| Compound | Case | Functional | Remark | Result |
|---|---|---|---|---|
| C dangling bond back-bonded to three Si atoms near the interface of SiO₂ on the polar (0001) and (000-1) faces of 4H-SiC | 0.8 Å into the 4H-SiC from interface 2, the C face, (000-1), of 4H-SiC against SiO2, total charge 0, reaction: C• + H2 → C-H + H | hybrid DFT (HSE06) | one path at one site in one model; the H2 is bound to the site; the released atom ends up bonded, not free; a doubtful saddle; no saddle lies above both ends; this method missed its lab check | transition-state energy relative to the isolated neutral dangling bond and gas-phase H₂ 1.14 eV |
| an N dangling bond (backed by two Ga and one Al) near the interface of Si3N4 on the polar faces of Al0.25Ga0.75N | 1.0 Å into the Al0.25Ga0.75N from interface 2, the N face, (000-1), of Al0.25Ga0.75N against Si3N4, total charge 0, reaction: N• + H2 → N-H + H | HISS | one path at one site in one model; the dangling bond's spin starts on another atom; the bonds that change differ from those named; the released atom ends up bonded, not free; an end point may not be fully relaxed; more than one step, with one saddle converged; not checked against measurements | transition-state energy relative to the isolated neutral dangling bond and gas-phase H₂ 0.80 eV |
| •N≡Ga3 center near the Si₃N₄ interface with polar GaN surfaces | 0.8 Å into the GaN from interface 2, the N face, (000-1), of GaN against Si3N4, total charge 0, reaction: N• + H2 → N-H + H | hybrid DFT (HSE06) | one path at one site in one model; the released atom ends up bonded, not free; not checked against measurements | transition-state energy relative to the isolated neutral dangling bond and gas-phase H₂ 0.43 eV; reaction energy for infinitely separated reactants and products -0.32 eV |